At the r2SCAN level, an O atom (neighbours Ga at 1.82 Å (which has 3 O), Ga at 1.86 Å (5 O), In at 2.11 Å (6 O); 3.04 Å from the defect) at an O vacancy (charge +1; the missing O was bonded to 1 Ga and 2 Zn; nearest metals Ga at 1.8 Å, Zn at 2.0 Å, Zn at 2.3 Å, Ga at 3.2 Å and Ga at 3.5 Å) in amorphous In-Ga-Zn-O (In:Ga:Zn = 1:4:1) (remark: a learned potential made the glass; this form is never the stable one in HSE06) shows a s-like net spin within the atom's PAW radius of 0.005 electrons and a p-orbital spin population in the atom's PAW sphere of 0.031 electrons.

According to r2SCAN, an O atom (bonded to 2 In, 1 Ga and 1 Zn; to 1 In, 1 Ga and 1 Zn without the defect; 2.42 Å from the defect) at an O vacancy holding two H (charge +2; as one H on metal and a hydroxyl; the missing O was bonded to 1 In, 2 Ga and 1 Zn; nearest metals Zn at 1.8 Å, In at 2.0 Å, Ga at 2.4 Å, Ga at 2.8 Å and Ga at 3.2 Å) in amorphous In-Ga-Zn-O (In:Ga:Zn = 1:2:1) (remark: not checked against measurements; a learned potential made the glass; includes a lasting rearrangement of the glass; without the cell's charged background, about 0.2 eV higher per unit of positive charge; with the core hole its sign may differ) has an initial-state O 1s binding energy relative to the average for oxygen in the defect-free film of -0.31 eV and an initial-state chemical shift of the O 1s XPS binding energy from the same atom's defect-free value of 0.25 eV.

According to transition-state theory on ωB97M-V//r2SCAN+rVV10, the reaction H2O(g) → OH* + H* (dissociative adsorption; OH goes to the Ga atom and H to the N atom) at two bonded surface atoms (bare Ga and bare N) on unpassivated clean GaN(11-20) surface (slab model with a 1.14 nm² lateral cell) (remark: r2SCAN+rVV10 missed its lab check on barriers) has a decadic logarithm of the rate per available site in 1/s, from the gas phase over the barrier, at 1 Torr and 700 °C of 4.1, a decadic logarithm of the rate per available site in 1/s, from the gas phase over the barrier, at 1 Torr and 900 °C of 3.8, a decadic logarithm of the rate per available site in 1/s, from the gas phase over the barrier, at 1 Torr and 1100 °C of 3.7, a log10 of the rate constant in s⁻¹ from the adsorbed state at 700 °C of 7.8, a log10 of the rate constant in s⁻¹ from the adsorbed state at 900 °C of 8.8 and a log10 of the rate constant in s⁻¹ from the adsorbed state at 1100 °C of 9.5.

According to optB88-vdW//rev-vdW-DF2, the reaction Al(CH3O)(CH3)* → Al(CH3O)* + CH3* on Al-terminated Al3Ta(110) (remark: this method puts whole depositions too far uphill) has a reaction energy at infinite separation of the adsorbed species of 0.89 eV.

At the rev-vdW-DF2 level, the band of the rock of CH3 bonded to N (the 4th highest in wavenumber of 5 such; 4 modes per cell) at the reacting site after the step O-H* + SiMe2(NMe2)2 → O-SiMe(NMe2)2* + CH4 on α-cristobalite SiO2(101) with 4.9 single silanols per nm² (1.6 nm² cell) (remark: not checked against measurements; the product may have lower forms) shows an IR intensity per cell from the dynamic dipole normal to the surface of 210 km/mol.

According to HSE06 on r2SCAN geometries, an O atom (neighbours Ga at 1.86 Å (which has 4 O), In at 2.14 Å (5 O), In at 2.24 Å (7 O), In at 2.26 Å (4 O); 2.97 Å from the defect) at an O vacancy (charge +1; the missing O was bonded to 2 In and 1 Ga; nearest metals In at 1.8 Å, In at 2.1 Å, Ga at 2.6 Å, Ga at 3.2 Å and Ga at 3.4 Å) in amorphous In-Ga oxide (In:Ga = 2:1) (remark: not checked against measurements; a learned potential made the glass; this form is never the stable one in HSE06) has a ¹⁷O Fermi contact term of -44.9 MHz, a ¹⁷O hyperfine principal value (smallest in magnitude) of -37.4 MHz, a ¹⁷O HFC tensor principal value of intermediate magnitude of -37.6 MHz and a largest-magnitude principal value of the ¹⁷O hyperfine tensor of -59.6 MHz.

At the r2SCAN ΔSCF on r2SCAN+rVV10 geometries level, a surface O atom (bonded to H and Ti, and to Zn of the adsorbate; donating an H bond to O; 0.1 Å below the adsorbate-free surface's top heavy atom) beside the adsorbed product of the step O-H* + ZnEt2 → O-ZnEt* + C2H6 on OH-terminated anatase TiO2(001) (4.7 terminal OH nm⁻²) (adsorbate coverage of 0.78 per nm²) (remark: its lab check passed, but had no case like this; the real surface's full reconstruction is left out; the product may have lower forms) shows an E_B(O 1s) (adsorbate-free surface E_vac = 0, calibrated to one experimental line) of 536.58 eV, an O 1s relative binding energy (substrate line set to zero) of 0.93 eV, an initial-state O 1s chemical shift referenced to the substrate signal of 0.03 eV and a final-state contribution to the O 1s core-level shift relative to the substrate peak of 0.90 eV.

According to rev-vdW-DF2, the reaction TaF2* → TaF* + F* on Si-terminated TaSi2(10-12) (remark: this method missed its lab check) has an E_a from the adsorbed reactant of 0.17 eV.

At the r2SCAN+rVV10 level, the band of the symmetric Si-N stretch of NH bonded to two Si (one mode per cell) on a-Si2N2O with NH2, OH and NH surface densities of 1.7, 3.4 and 3.4 nm⁻² (computational cell 1.2 nm² in area) (remark: such values missed their lab check in r2SCAN+rVV10; one small patch, and a learned potential made the glass; less sure, as it couples to atoms that were held) shows a harmonic normal-mode frequency of 803 cm-1.

According to ωB97M(2)//PBE0-D3(BJ), the gas-phase reaction MoO2I → MoOI + O (remark: not checked against measurements) has a ΔH_r(T = 298 K) of 625.7 kJ mol⁻¹.

According to RPBE//rev-vdW-DF2, adsorbed CO on Rh(111) with preadsorbed N at 6.0 atoms/nm² (slab area 1.01 × 10⁻¹⁴ cm² per cell) (remark: the same calculation in rev-vdW-DF2 missed its lab check on clean surfaces; the layer has a lower arrangement that the search missed) has an E_ad (negative = bound) of -1.37 eV and a ΔΔE_ads vs. clean surface (positive = weaker binding) of 0.21 eV.

According to PBEsol, a free-standing 1.26 nm diameter [111] nanowire of CoAl (Pm-3m) (54 atoms per repeat, as Al27Co27, 300 K, current along the wire, by projection on atomic spheres) (remark: functionals differ widely on its moments; the k-mesh may miscount a channel) has a ballistic conductance fraction at undercoordinated sites of 72.0 %.